First-principles data

Calculations on an unsupported (1̄11) nanosheet comprising 6 cationic layers of m-Hf₀.₅Zr₀.₅O₂ (P21/c) (Hf and Zr on alternating planes, bare faces, 1 Ca_Hf + 1 V_O in each 44 Å² cell, dopants at the film centre) with r2SCAN+rVV10 (remark: not checked against measurements) yield an average ECN of Ca of 5.9, a mean Ca–ligand bond length of 2.284 Å, an average Bader charge on the calcium atoms of 1.58 e, a shortest Ca–vacancy distance d(Ca–V_O) of 1.96 Å and an average change in bond vectors far from the dopants of 0.05 Å.

Calculations on a single Cu adatom on Ta(110) with Si in a quarter of its top layer with RPBE (remark: not checked against measurements; probably depends on the cell's size; the added element's arrangement is assumed) yield a surface exchange barrier of 0.518 eV.

With HISS, we obtain for an O vacancy with added N near the interface of amorphous HfO2 on amorphous In2O3 (2.0 Å into the amorphous HfO2 from interface 1) (remark: one site in one model; a metastable level in HSE06; the defect moves or rebonds away from this site; includes a wider rearrangement of the stack; the same calculation in HSE06 missed its lab check) a +4/+3 trap level above the valence band edge of amorphous In₂O₃ of 2.82 eV and a +3/+2 trap level above the valence band edge of amorphous In₂O₃ of 2.15 eV.

With r2SCAN meta-GGA, we obtain for a vacancy–N defect pair (v_{O}–N_{O}) in cubic scandium oxide (charge -1, C1 symmetry, local vibrational mode: the only one) (remark: may lie within the host's longitudinal optical band) a mode kinetic energy fraction on the defect N of 0.55, a fraction of the mode's kinetic energy on a Sc atom 2.05 Å from the defect's N atom of 0.03 and an angular deviation from ⟨111⟩ of the motion of the nitrogen atom in the defect of 27 °.

Calculations on Sn on S's site in Zn4SeS3 (P-43m) (an ordered alloy) with r2SCAN with HSE06 band edges yield a ZPL position for electron capture by a center of charge +1 of 1.77 eV, a structural relaxation energy after a defect of charge +1 captures an electron of 0.46 eV, a ⟨ħω⟩ (e⁻ capture, initial q = +1) of 21 meV, a lower bound on the electron–phonon coupling strength (Huang–Rhys S) for electron capture at defect charge +1 of 22.0, a classical energy barrier to non-radiative electron capture by the defect in charge state +1 of 0.93 eV and a 300 K emission peak width (FWHM) for capture of a CBM electron by the +1 charge state of 0.37 eV.

With harmonic transition-state theory on RPBE//rev-vdW-DF2, we obtain for the reaction Al(CH3CH(CH2)CH3)(iPr-amd)* → Al(iPr-amd)* + CH3CH(CH2)CH3* on Al-terminated NiAl(100) (iPr-amd: N,N'-diisopropylacetamidinate) a log₁₀ of the forward rate constant kf (s⁻¹) at 200 °C of -2.4, a log₁₀ of the forward rate constant kf (s⁻¹) at 300 °C of 0.3, a log₁₀ of the forward rate constant kf (s⁻¹) at 400 °C of 2.3 and a log₁₀(k_−1/s⁻¹), reverse step, per site with θ = 1 for each reacting adsorbate, T = 300 °C of -0.5.

Calculations on Mo-site K in 3R-molybdenum disulfide (R3m) with r2SCAN+rVV10 yield a r_min(K–S), charge state q = 0 of 2.61 Å, a K displacement from the ideal lattice site, charge state 0 of 0.89 Å, a r_min(K–S), charge state q = -2 of 2.66 Å, a K displacement from the ideal lattice site, charge state -2 of 0.21 Å, a r_min(K–S), charge state q = -3 of 2.67 Å and a K displacement from the ideal lattice site, charge state -3 of 0.03 Å.

Calculations on an O atom (bonded to 3 Ga at 1.86 to 1.90 Å) (the 2nd highest in coupling of 4 such) in amorphous form of Ga₂O₃ (pristine, quenched model 7) with r2SCAN meta-GGA (remark: such values missed their lab check; a learned potential made the glass) yield an oxygen-17 quadrupolar coupling C_Q of 6.02 MHz and an electric field gradient asymmetry parameter of 0.22.

Calculations on an O atom (neighbours In at 2.01 Å (which has 4 O), In at 2.11 Å (6 O), In at 2.13 Å (6 O)) in amorphous mixed oxide of indium, gallium and zinc in the atomic proportions 2:1:1 (no defects, quench #7, broadening = 1 eV, energy calibrated to expt. ZnO peak) with LAK with a full core hole on r2SCAN geometries (remark: not checked against measurements; a learned potential made the glass) yield an O K-edge XAS peak cross-section (1st of 4 peaks) of 0.94 Mb, a maximum cross-section σ_max of O K-edge absorption peak 2 of 4 of 0.60 Mb, a peak absorption cross section σ_peak at the oxygen K edge (3rd peak out of 4) of 0.75 Mb and an O K-edge absorption cross section at the 4th of 4 peaks of 0.42 Mb.

Calculations on the recoil ejection of H from the surface of H/Si₀.₅Ge₀.₅(100)-(2×1) (1 H per dimer atom) + HF (1.6 nm⁻²) (outward normal impulse on an outermost hydrogen atom bound to 1 surface germanium atom, 1.22 nm² simulation cell at 0 K) with r2SCAN meta-GGA yield an initial length of the H–Ge bond to the surface of 1.54 Å and a Bader partial charge on the recoil hydrogen atom before it is kicked of -0.27 e.

With r2SCAN+rVV10, we obtain for the band of the symmetric N-C stretch of CH3 bonded to N (mixed with the rock of CH3 bonded to N; one mode per cell) at the reacting site after the step N-H* + SiMe3(NMe2) → N-SiMe2(NMe2)* + CH4 on NH₂/NH-terminated β-Si₃N₄(0001) (6.0 NH₂ nm⁻², 6.0 NH nm⁻²) (cell area 1.5 nm²) (remark: the product may have lower forms) a proportion of the band due to the named motion of 60 %.

Calculations on gaseous Pt(CO)2(NMe3) (name: dicarbonyl(trimethylamine)platinum) with binary-encounter-Bethe (BEB) theory on Hartree-Fock orbitals with an ωB97M-V threshold (remark: not checked against measurements) yield a maximum of the total ionization cross section σ_ion(E) for electron collisions of 21.6 Å² and an electron energy at the peak of the ionisation cross section of 82 eV.

With harmonic transition-state theory on optB88-vdW//rev-vdW-DF2, we obtain for the reaction Mo(CH2CHCH2)Cp(CO)2* + O* → Mo(CH2CCH2)Cp(CO)2* + OH* on Mo(111) (remark: the same calculation in rev-vdW-DF2 missed its lab check on barriers) a log10 k_fwd (s⁻¹ per site, unit coverages) at 200 °C of -0.5, a log10 k_fwd (s⁻¹ per site, unit coverages) at 300 °C of 2.1, a log10 k_fwd (s⁻¹ per site, unit coverages) at 400 °C of 4.0 and a log₁₀(k_−1/s⁻¹), reverse step, per site with θ = 1 for each reacting adsorbate, T = 300 °C of 2.2.

Calculations on the band of the bend of CH bonded to two C (the 5th highest in wavenumber of 7 such; 2 modes per cell) at the reacting site after the step Si-H* + CoCp2 → Si-C5H5* + CoH(C5H5) on Si(100)-(2×1):H with one H bonded to each Si of every dimer (cell area 1.2 nm²) with DFT (PBEsol) (remark: not checked against measurements; the product may have lower forms; rough, from few k-points) yield an IR band intensity per simulation cell (sum over both field directions parallel to the surface) of 110 km/mol.

Calculations on CF₃COOH adsorbate on a bare m-ZrO₂(1̄11) slab (molecularly adsorbed at 0.75 per nm²) with r2SCAN+rVV10 (remark: at best metastable, as a reacted form is lower in r2SCAN+rVV10; a bond of the surface opens) yield a Bader charge on the adsorbate (net, positive for electron loss) of -0.17 e and an adsorption-induced vacuum level shift of 0.45 eV.

Calculations on the reaction OH* → H* + O* on Al-terminated Ni2Al3(10-11) with harmonic transition-state theory on rev-vdW-DF2 (remark: this method missed its lab check on barriers) yield a log₁₀ of the forward rate constant kf (s⁻¹) at 200 °C of 5.7, a log₁₀ of the forward rate constant kf (s⁻¹) at 300 °C of 6.9, a log₁₀ of the forward rate constant kf (s⁻¹) at 400 °C of 7.8 and a log₁₀(k_−1/s⁻¹), reverse step, per site with θ = 1 for each reacting adsorbate, T = 300 °C of -0.7.

Calculations on an O atom (of a hydroxyl; neighbours Zn at 1.98 Å (which has 4 O), In at 2.15 Å (5 O), In at 2.49 Å (6 O); H at 1.020 Å; 1.02 Å from the defect) at interstitial H (charge +1; as a hydroxyl; nearest metals Zn at 2.3 Å, Ga at 2.5 Å, In at 2.6 Å, Zn at 2.8 Å and In at 2.9 Å) in a-InGaZnO₄ (low density, 5.53 g/cc) (broadening = 1 eV, energy calibrated to expt. ZnO peak) with LAK with a full core hole on r2SCAN geometries (remark: not checked against measurements; a learned potential made the glass) yield an O K-edge XAS peak cross-section (1st of 3 peaks) of 0.80 Mb, a maximum cross-section σ_max of O K-edge absorption peak 2 of 3 of 1.05 Mb and a peak absorption cross section σ_peak at the oxygen K edge (3rd peak out of 3) of 1.09 Mb.

Calculations on an O atom (bonded to 1 Ga and 3 Zn at 1.83 to 2.39 Å) in amorphous mixed oxide of indium, gallium and zinc in the atomic proportions 1:1:4 (pristine, quenched model 5) with r2SCAN meta-GGA (remark: such values missed their lab check; a learned potential made the glass; the sign means little, as η is near 1) yield an oxygen-17 quadrupolar coupling C_Q of -3.57 MHz and an electric field gradient asymmetry parameter of 0.90.

With rev-vdW-DF2//r2SCAN+rVV10, we obtain for the reaction La* + 3 F* + 2 PEt3(g) → La vacancy + LaF3(PEt3)2(g) at a top La atom (originally bonded to 9 F) on (0001) LaF₃ (1.33 nm² surface cell) (remark: not checked against measurements) an overall reaction energy, normalized per atom removed of 3.73 eV.

Calculations on H-decorated O vacancy near the interface of amorphous HfO₂ on amorphous InGaZnO₄ (z = 6.3 Å into amorphous InGaZnO₄, with z = 0 at interface 1) with HSE06 hybrid DFT (remark: one site in one model; one charge is only metastable; the glass itself may hold the carrier; the passivant doesn't stay bonded at the defect; includes a wider rearrangement of the stack; its depth differs with its charge; this method missed its lab check) yield a +3/+2 trap level above the valence band edge of amorphous InGaZnO₄ of 3.04 eV.

Calculations on an O atom (neighbours Zn at 1.91 Å (which has 3 O), Zn at 1.95 Å (4 O), Zn at 2.00 Å (4 O), Zn at 2.07 Å (5 O); 2.73 Å from the defect) at an O vacancy (charge 0; the missing O was bonded to 1 In and 3 Zn; nearest metals In at 1.9 Å, Zn at 2.0 Å, Zn at 2.5 Å, Zn at 2.6 Å and Zn at 3.3 Å) in amorphous In-Zn oxide (In:Zn = 1:2) (1 eV broadening, energy scale calibrated to ZnO's measured peak) with LAK with a full core hole on r2SCAN geometries (remark: such values missed their lab check; a learned potential made the glass; the structure isn't a minimum in HSE06; includes a lasting rearrangement of the glass) yield an oxygen K-edge photoabsorption onset (defined by σ reaching 0.25 Mb) of 532.02 eV, a centre of gravity of the oxygen K-edge X-ray absorption spectrum over 528–548 eV of 538.61 eV, an O K-edge NEXAFS peak position (1st of 3) of 533.5 eV, an absorption peak position E_peak at the O K edge (peak 2 of 3) of 535.1 eV and an O K-edge XANES peak position (peak 3 of 3) of 541.0 eV.

With PBEsol on r2SCAN+rVV10 geometries, we obtain for a shorted capacitor of wurtzite ZnO (0001) between N-ended VN(111) electrodes (8 cation planes thick, rock-salt VN strained to fit the film, abrupt single-domain model) (remark: the same calculation in HSE06 missed its lab check; an electrode reconstructed; a band edge is near the Fermi level in r2SCAN+rVV10, so carriers may spill into the film) an electron SBH at the interface on the tail side of the polarization vector of 0.67 eV, a φBn at the interface where P points from the film into the electrode of -0.02 eV, a φBp at the interface where P points from the electrode into the film of 0.04 eV and a φBp at the interface where P points from the film into the electrode of 0.74 eV.

With harmonic transition-state theory on optB88-vdW//rev-vdW-DF2, we obtain for splitting of CHCO* into co-products CH* and CO* on the (100) face of rhodium (remark: the same calculation in rev-vdW-DF2 missed its lab check on barriers) a log₁₀ of the forward rate constant kf (s⁻¹) at 200 °C of 9.4, a log₁₀ of the forward rate constant kf (s⁻¹) at 300 °C of 10.0, a log₁₀ of the forward rate constant kf (s⁻¹) at 400 °C of 10.4 and a log₁₀(k_−1/s⁻¹), reverse step, per site with θ = 1 for each reacting adsorbate, T = 300 °C of -0.8.

Calculations on an ordered monolayer of the sulfonic acid C18H38O3S (R-SO3H → RSO3* + H*, R = octadecyl, H* on a surface anion) on bare tetragonal SrTiO3(001), SrO-ended (4.95 molecules per nm², 3 per cell) with rev-vdW-DF2 (remark: not checked against measurements) yield a monolayer formation energy per molecule from the uncoated substrate and the vapor (negative values favorable) of -3.94 eV and an areal reaction energy ΔE/A (uncoated surface and gas as reference, ΔE < 0 favorable) of -19.5 eV/nm².